Computed values

Y3Ir2AuIn3 (P-62m)
functional: DFT-r2SCAN
ε<sub>1</sub> at 633 nm: 0.70
ε<sub>2</sub> at 633 nm: 17

Zr4Rh5Ir (C2/m)
functional: DFT-r2SCAN
ε<sub>1</sub> at 633 nm: 4.3
ε<sub>2</sub> at 633 nm: 25

monoclinic Ca<sub>3</sub>NiAu (C2/m, no. 12)
functional: DFT-r2SCAN
ε<sub>1</sub> at 633 nm: -7.1
ε<sub>2</sub> at 633 nm: 9.3

tetragonal ordered Zr<sub>0.5</sub>Ti<sub>1.5</sub>Mo (P4/mmm, no. 123)
functional: DFT-r2SCAN
ε<sub>1</sub> at 633 nm: -1.9
ε<sub>2</sub> at 633 nm: 23

tetragonal NbPdGa<sub>2</sub> (P4/mmm, no. 123)
functional: DFT-r2SCAN
ε<sub>1</sub> at 633 nm: 2.0
ε<sub>2</sub> at 633 nm: 19

ZrZn7 (P4/mmm)
functional: DFT-r2SCAN
ε<sub>1</sub> at 633 nm: -2.8
ε<sub>2</sub> at 633 nm: 37

tetragonal iron monoboride (I4<sub>1</sub>/amd, no. 141)
functional: DFT-r2SCAN
ε<sub>1</sub> at 633 nm: 1.9
ε<sub>2</sub> at 633 nm: 16

tetragonal Sc<sub>2</sub>Ni<sub>2</sub>Zn (P4/mbm, no. 127)
functional: DFT-r2SCAN
ε<sub>1</sub> at 633 nm: -8.9
ε<sub>2</sub> at 633 nm: 18

tetragonal CoNi<sub>2</sub>CuN (P4/mmm, no. 123)
functional: DFT-r2SCAN
ε<sub>1</sub> at 633 nm: -1.3
ε<sub>2</sub> at 633 nm: 13

V6FeCo (Pm-3)
functional: DFT-r2SCAN
ε<sub>1</sub> at 633 nm: -12
ε<sub>2</sub> at 633 nm: 40

tetragonal Pd<sub>7</sub>As<sub>2</sub>Te (I4/mmm, no. 139)
functional: DFT-r2SCAN
ε<sub>1</sub> at 633 nm: -4.4
ε<sub>2</sub> at 633 nm: 14

LiPd2Tl (I4/mmm)
functional: DFT-r2SCAN
ε<sub>1</sub> at 633 nm: -8.0
ε<sub>2</sub> at 633 nm: 13